Calculated properties

Within r²SCAN with HSE06's opening, amorphous SiO2/largely crystalline HfO2 with an oxide layer of B (dose 10.9×10¹⁴ cations/cm²) (remark: a learned potential made the glass; this method failed its lab check) is found to have a computed slab band gap of 4.918 eV. P-3m1 Tm2O2S(0001) on I41/amd YVO4(100) was studied in r²SCAN+rVV10 with HSE06 band edges (remark: 4f levels left out), where its valence band lineup (film measured from the substrate) equals 2.31 eV and its conduction band lineup (film measured from the substrate) equals 1.99 eV. FeZn13 in contact with GaN(10-10) was studied in r2SCAN, where its interfacial energy σ equals 1.30 J/m2. Nb(110) on Zr-ended CaZrO3(010) (orthorhombic perovskite structure) was studied in r²SCAN+rVV10 (remark: this method failed a lab check: a work of adhesion's change between two substrates), where its interfacial cleavage energy equals 2.01 J/m2, its min(W_sep, 2γ_metal) equals 2.01 J/m2 and its contact angle (CA) equals 101 °.